Within DFT (r2SCAN), the B-H interstitial pair in Mo (space group Im-3m, #229) (108-site supercell, B–H distance 1.91 Å, 3 shared host neighbors, B coordinated by 6 Mo and H by 4 Mo) (remark: not checked against measurements) is found to have a binding energy of the complex (positive if association is favoured) of -0.164 eV.